DFT results

Na2ZrTe3 (C2/m)
functional: r2SCAN+rVV10
density: 4.89 g/cm3
formation energy ΔEcp relative to the most competing phases: -47 meV atom⁻¹
cohesive energy per atom: 3.75 eV per atom

Pd14Ru2NTe16 (Amm2), no spin
functional: DFT (r2SCAN)
density: 8.82 g/cm3
cohesive energy per atom: 3.61 eV per atom
total DOS at the Fermi energy: 0.50 per eV per atom

MnPb2TeO6 (Fm-3m)
functional: r2SCAN+U
largest atom-resolved magnetic moment: 4.17 μ_B
spontaneous magnetization: 0.00 T
E(lowest non-FM order) − E(FM): -40 meV per magnetic atom

HfYN2 (R-3m), (10-14) surface plane
functional: DFT (r2SCAN)
work function φ: 1.6 eV

CsSn4S8 (R-3m)
functional: DFT (r2SCAN)
bulk modulus K: 22 GPa

GaO (Imm2)
functional: DD-r2SCANH with spin-orbit coupling
calculated electronic band gap: 3.8 eV

Sc3Ge4 (Cmcm)
functional: DFT (r2SCAN)
bulk modulus K: 91 GPa

SnNiAc (Pnma)
functional: DFT (r2SCAN)
modulus of rigidity: 29 GPa
elastic modulus: 76 GPa

Cd3HgO4 (Pmn2_1)
functional: hybrid DFT (HSE06)
calculated smallest direct gap: 0.60 eV
bandgap calculated with spin–orbit coupling (SOC): 0.55 eV

Zn4Mg3Sc (P4/mmm)
functional: DFT (r2SCAN)
calculated electronic band gap: 0.0 eV

SnZnLi2Se4 (Pc)
functional: r2SCAN+rVV10
E_form: -0.9 eV per atom

6H-Ru2NiBa3O9
functional: DFT (r2SCAN)
E_form: -2.1 eV per atom

tetragonal spinel LiZnNbO4 (P4322)
functional: DFT (r2SCAN)
calculated electronic band gap: 3.4 eV

Zn2PdTi3 (P4mm)
functional: r2SCAN+rVV10
remark: the magnetic order is undecided
largest atom-resolved magnetic moment: 0.17 μ_B
spontaneous magnetization: 0.03 T
magnitude of the spin polarisation P at the Fermi energy: 4 %
E(lowest non-FM order) − E(FM): 0.0 meV per magnetic atom

ZnCuAgSiTe4 (I-4)
functional: hybrid DFT (HSE06)
calculated smallest direct gap: 0.98 eV
bandgap calculated with spin–orbit coupling (SOC): 0.75 eV

Zn2GaO2N (Cmc21)
functional: r2SCAN+rVV10
atomic volume: 12 Å^3/atom

ZnNiGeO4 (P4122)
functional: r2SCAN+U
atomic volume: 10 Å^3/atom

SnZnAsP (I2_12_12_1)
functional: hybrid DFT (HSE06)
total magnetic moment per atom: 0.0 μB per atom

W4CuLa2RbO16 (P1)
functional: hybrid DFT (HSE06)
E_form: -2.4 eV per atom

KCu7S4 (P1)
functional: DFT (r2SCAN)
total magnetic moment per atom: 0.0 μB per atom

Ag3Mg5 (I4/mcm)
functional: DFT (PBEsol)
bulk modulus K: 60 GPa

ZnMg2As2 (P3m1)
functional: hybrid DFT (HSE06)
calculated smallest direct gap: 1.43 eV
bandgap calculated with spin–orbit coupling (SOC): 1.06 eV

Y8Ge3Te4Se (R-3m)
functional: r2SCAN+rVV10
density: 5.82 g/cm3
formation energy ΔEcp relative to the most competing phases: -8 meV atom⁻¹
cohesive energy per atom: 5.30 eV per atom
total DOS at the Fermi energy: 0.26 per eV per atom

GaFe5 (C2/m)
functional: DFT (r2SCAN)
atomic volume: 12 Å^3/atom